Calculations on neutral Va_O (site 1 of 3) in theta-Al2O3 (simulation box of 30 atoms) with PBE yield an avg. 1NN radial relaxation around the defect (+ outward, − inward) of -0.054 Å and a greatest distance moved by any host atom of 0.212 Å.
Calculations on TaNbCN (I-4m2) with PET-OMAD-S (machine-learned potential) (remark: doubtful: the cell and its end members may not have kept one structure) yield a Nb2CN–Ta2CN mixing energy (P4/mmm endmembers as reference) of -7.905 meV per atom.